## Si, complex formed by a F interstitial defect and substitutional Se (F$_{\mathrm{i}}$–Se$_{\mathrm{Si}}$), charge 0, spin 1/2, about Cs symmetry, nucleus: Si with 3 Si at 2.34 to 2.35 Å and 1 Se at 2.42 Å, with the most spin, mean of 2 alike
HSE06 results
remark: probably depends on the cell's size; sensitive to the k-mesh
spin density integrated over the atom's Voronoi cell: 0.064 electrons
l = 0 projected spin population in the atom's PAW sphere: 0.001 electrons
p-projected spin magnetization within the atom's PAW sphere: 0.019 electrons
d-orbital spin population in the atom's PAW sphere: 0.001 electrons

## the reaction Ir(EtCp)* + H* → Ir* + EtCpH* on Ir(100), EtCpH: 1-ethylcyclopentadiene
r²SCAN+rVV10//rev-vdW-DF2 results
remark: this method puts whole depositions too far uphill
reaction energy with each species adsorbed separately: 0.85 eV

## β-Si$_3$N$_4$(0001) termination carrying 6.0 NH$_2$ + 6.0 NH per nm², Cl atom (in Cl5H5HfN3Si2; bonded to Si; Cl-Si 2.35 Å) of the adsorbed product of the step Hf-N-H* + Si2Cl6 → Hf-N-Si(SiCl3)Cl2* + HCl (earlier: HfCl4 binds at N-H and loses Cl as HCl, then NH3 replaces the grafted group's Cl with NH2, releasing HCl (three times); SiCl3 = trichlorosilyl), surface coverage 0.67 nm⁻²
HSE06 ΔSCF on r²SCAN+rVV10 geometries results
remark: not checked against measurements; the product may have lower forms
ΔBE(Cl 2p3/2) vs. Cl bonded to Si in Si$_2$Cl$_6$(g): -5.26 eV

## bare anatase TiO2(101), ordered monolayer of the carboxylic acid C12H24O3 (R-COOH → RCOO* + H*, R = 11-hydroxyundecyl, H* on a surface anion)
rev-vdW-DF2 results
remark: not checked against measurements; a small difference, which magnifies errors
ΔE per added molecule (2.58 → 3.45 molecules/nm², ΔE < 0 favorable): -2.0 eV
ΔE per added molecule (3.45 → 5.17 molecules/nm², ΔE < 0 favorable): -2.3 eV

## *AlH$_2$(CH$_3$) → *AlH(CH$_3$) + *H on NiAl(100) (Al-terminated)
optB88-vdW//rev-vdW-DF2 results
remark: the same calculation in rev-vdW-DF2 missed its lab check
activation energy from the adsorbed reactant: 0.38 eV
E$_{TS}$ relative to the gas-phase reactant: -2.36 eV

## the second transition state in the aqueous cleavage of the Sn-O bond of Sn(OH)3-OSn(OH)3 (a cluster model of SnO2) by HF2⁻, 3 further explicit waters, etchant at 1 mol/L, a path on which the metal first binds the new group; at this point: Sn-F forms
B3LYP-D4/C-PCM results
length of the Sn–O bond to the leaving group: 2.135 Å
absolute value of the imaginary frequency: 87 cm⁻¹
incipient Sn–F bond length: 2.972 Å
angle between the forming bond and the leaving-group bond: 74 degrees

## amorphous Ga2O3, O atom (bonded to 3 Ga at 1.83 to 2.07 Å), defect-free, quenched sample 7
r²SCAN results
remark: such values missed their lab check; a learned potential made the glass
¹⁷O quadrupole coupling C_Q (eQV_zz/h): 5.34 MHz
η (EFG): 0.28

## aqueous-phase acidic Si–Cl hydrolysis with H$_3$O⁺ in a Si(SiH$_3$)$_3$–Cl cluster representing silicon after halogen etching, direct reaction in 1 M etchant without forming an adduct, 6 extra explicit solvent waters
r²SCAN-D4/SMD//B3LYP-D4 results
remark: this method missed its lab check; probably too high, as the hydronium must stay beside the bond
ΔG‡(25 °C, largest rise from reactants or any earlier minimum): 46.8 kJ/mol
log10 of the per-bond transition state theory rate in s⁻¹ at 25 °C in 1 M etchant: 4.6

## perovskite SrZrO$_3$ supercell of 8 formula units with 2 O replaced by N and another 1 O removed, lowest-energy config. found, stress = 0, SG P1, pseudocubic a ≤ b ≤ c, single domain, 0 K, const. strain
LDA results
remark: the same calculation in r2SCAN+rVV10 missed its lab check; the cell is polar, so this may be a frozen ferroelectric's response
lowest eigenvalue of ε(0): 27.4
middle eigenvalue of the static dielectric tensor: 31.2
largest principal zero-frequency dielectric constant: 43.7

## monoclinic P21/c HfO$_2$ co-doped with Mg (6.25%) and Nb (12.5%) on the cation sublattice, fully relaxed, single Hf$_{26}$Nb$_4$Mg$_2$O$_{64}$ SQS
HSE06 on r²SCAN+rVV10 geometries results
remark: not checked against measurements
theoretical E$_{gap}$ (counting any defect levels): 4.5 eV

## GaAs(110) (clean surface), C atom (bonded to H and 2 C, and to Ga of the surface) of intact adsorbed MgCp2, surface coverage 0.74 nm⁻²
r²SCAN+rVV10 results
remark: partly dissociated, with a bond stretched by over 18%
length of the C–H bond: 1.09 Å
bonded C–C distance: 1.44 Å
d(C–Ga_surf): 2.18 Å
perpendicular height above the outermost heavy atom of the adsorbate-free substrate: 1.6 Å

## ZnS, layered hexagonal, buckling suppressed by constraint, Mg dopant on 41.7% of cation sites, fully relaxed, single Zn$_{28}$Mg$_{20}$S$_{48}$ SQS
HSE06 on r²SCAN+rVV10 geometries results
remark: not checked against measurements
valence-band-edge shift from the wurtzite phase, referenced to the anions: 0.44 eV
conduction band minimum relative to that of the wurtzite phase, anion-aligned: -0.63 eV

## Ge (Fd$\bar{3}$m, No. 227), Ti_i at the 30° Shockley partial, Burgers vector 1/6⟨112⟩, line along ⟨110⟩, glide plane (111), core structure: glide set, with its core atoms paired along the line, one defect per 16.1 Å of line
HSE06 on r²SCAN geometries results
remark: the same calculation in r2SCAN missed its lab check in Si; an electronic state is unsure
defect–dislocation binding energy at midgap E$_F$, q = 0 at the core and q = +1 in the bulk, positive for attraction: 0.20 eV
E$_b$ to the dislocation (q = +1, E$_b$ > 0 attractive): 0.19 eV

## HfSiO4 (I41/amd), Al on Si's site next to Al on Si's site, in its lowest form at each charge
HSE06 results
remark: the pair may not be bound; not checked against measurements
relaxation volume in charge state -2 with the Fermi level at the valence band maximum: 10.8 Å^3
relaxation volume (charge state -2, electron reservoir at the CBM): 2.9 Å^3
slope of defect formation energy vs. (001) biaxial tensile strain, charge state -2, Fermi level at VBM: -80 meV/%
rate of change of the formation energy with uniaxial-stress tensile strain along [100], q = -2, Fermi energy at the valence band edge, lowest value over orientations: -39 meV/%
max. dE_f/dε over orientations (uniaxial stress ∥ [100], tensile ε > 0, q = -2, E$_F$ = E$_{VBM}$): -38 meV/%

## amorphous In-Ga-Zn oxide (In:Ga:Zn = 3:2:1), O atom (neighbours Ga at 1.81 Å (which has 4 O), Ga at 1.88 Å (5 O), In at 2.10 Å (6 O); 3.44 Å from the defect) at an O vacancy (charge 0; the missing O was bonded to 3 In and 1 Ga; nearest metals In at 1.9 Å, In at 2.1 Å, In at 2.4 Å, Ga at 2.4 Å and Ga at 3.7 Å)
r²SCAN results
remark: such values missed their lab check; a learned potential made the glass; it may ionize in a larger cell; the sign means little, as η is near 1
¹⁷O quadrupole coupling C_Q (eQV_zz/h): 3.85 MHz
η (EFG): 0.89

## OH adsorbed on GaN(10-10), with one OH on each top Ga and one H on each top N, molecular adsorbate, areal density 1.01 nm⁻²
rev-vdW-DF2//r²SCAN+rVV10 results
remark: not checked against measurements; at best metastable, as a reacted form is lower in r2SCAN+rVV10
adsorption energy E$_{ads}$ (negative = exothermic): -0.62 eV

## the gas-phase dissociation Ni(OH)(iPr-amd)⁻ → Ni(OH) + iPr-amd⁻, iPr-amd: N,N'-diisopropylacetamidinato
ωB97M-V//ωB97X-D3(BJ) results
remark: not checked against measurements
energy of dissociation at 0 K: 2.79 eV

## Cu(cyclo[CH2CH2CHCHCH2CHCHCH])(hfac) adsorbed on Al/Cu-terminated θ-CuAl2(101), hfac: hexafluoroacetylacetonate
RPBE//rev-vdW-DF2 results
remark: the same calculation in rev-vdW-DF2 missed its lab check; a bond is so stretched that an adsorbate may be little more than its pieces
E$_{form}$ (ref. Cu(s), CH$_4$(g), H$_2$O(g), HF(g), H$_2$(g)): 21.27 eV

## amorphous indium gallium oxide with an atomic In:Ga ratio of 2:1, In atom (with a share of the trapped electrons; neighbours O at 2.16, 2.18, 2.18 and 2.21 Å; nearest metal In at 2.83 Å; 2.98 Å from the defect) at interstitial H (charge -1; as a hydroxyl; nearest metals In at 2.8 Å, In at 2.9 Å, Ga at 2.9 Å, In at 3.0 Å and In at 3.1 Å)
r²SCAN ΔSCF results
remark: not checked against measurements; a learned potential made the glass; metals trap two of the electrons, and in HSE06 such forms are almost never as stable as charge +1; includes a lasting rearrangement of the glass; without the cell's charged background, about 0.2 eV higher per unit of positive charge
In 3d core-level binding energy shift relative to the In average in the defect-free film: -0.16 eV

## m-ZrO$_2$, C interstitial defect (C$_{\mathrm{i}}$), N↑ − N↓ equivalent to 1 μB at q = +3 and 0 μB at q = +2, higher-lying local minimum at q = +2
DD-r²SCAN results
remark: one charge is never the lowest (negative U); such values missed their lab check
ΔE$_{rel}$ at q = +3, initial geometry q = +2: 1.90 eV
Huang–Rhys factor in charge state +3, starting from the geometry of charge state +2: 40
ħΩ (charge +3, +3/+2 configuration coordinate): 44 meV
ΔE$_{rel}$ at q = +2, initial geometry q = +3: 1.80 eV
Huang–Rhys factor in charge state +2, starting from the geometry of charge state +3: 34
ħΩ (charge +2, +3/+2 configuration coordinate): 49 meV

## surface reaction cyclo[CH(SiCl$_2$)CHCHCHCH]* -> cyclo[CH(SiCl)CHCHCHCH]* + Cl* on the (131) face of C54 TiSi$_2$, Si/Ti-terminated, in the a < b < c setting
harmonic transition-state theory on RPBE//rev-vdW-DF2 results
remark: the saddle has no imaginary mode on a rigid slab; the barrier may be too low, as DFT didn't follow the whole path
decadic logarithm of the forward rate coefficient in s⁻¹ at 200 °C: 11.8
decadic logarithm of the forward rate coefficient in s⁻¹ at 300 °C: 12.0
decadic logarithm of the forward rate coefficient in s⁻¹ at 400 °C: 12.1
log10 k$_b$ (s⁻¹ per site, unit coverages) at 300 °C: 7.2

## shorted thin-film capacitor of wurtzite-structured Al$_{0.67}$Sc$_{0.33}$N(0001) with Ti-terminated TiN(111) as top and bottom electrodes, 8 cation planes thick, ordered alloy with zigzag chains of the rarer cation, rock-salt TiN strained to fit the film, abrupt single-domain model, polarized from bottom to top, with one N vacancy in the outermost layer at the top interface, one per 55 Å², neutral cell
LDA on r²SCAN+rVV10 geometries results
remark: not checked against measurements; the electrode is strained by up to 5.6%
formation energy of a vacancy with respect to N$_2$ at 0 K, without correction: 3.33 eV

## zinc-blende SiGe, W interstitial defect (W$_{\mathrm{i}}$), an ordered alloy, charge +1, spin 1/2, about C3v symmetry, nucleus: Ge with 4 Si at 2.40 to 2.52 Å and 1 W at 2.79 Å, 2.79 Å from the atom with the most spin, mean of 3 alike
DD-PBE0 on HSE06 geometries results
remark: sensitive to the k-mesh; the isotropic part lacks core polarization
isotropic component of the germanium-73 hyperfine tensor: -1.33 MHz
⁷³Ge anisotropic hf coupling A$_{aniso}$ (A∥ = A$_{iso}$ + 2A_aniso): -3.64 MHz

## baddeleyite-type HfO$_2$, complex formed by Sn at the Hf position and S at the O position (Sn$_{\mathrm{Hf}}$–S$_{\mathrm{O}}$), charge 0, on the O site with 3 Hf at 2.04 to 2.14 Å, atom: S with 1 Sn at 2.31 Å, 4 Hf at 2.43 to 3.12 Å and 6 O at 2.69 to 2.89 Å, part of the defect
r²SCAN ΔSCF results
remark: such values missed their lab check, which had only other elements
S 2p XPS chemical shift vs. S on the O site (q = 0): 0.49 eV
initial-state contribution to the S 2p core-level shift relative to substitutional S on the O site in charge state 0: 0.58 eV
core-hole screening contribution to the S 2p binding-energy shift with respect to substitutional S_O with charge 0: -0.09 eV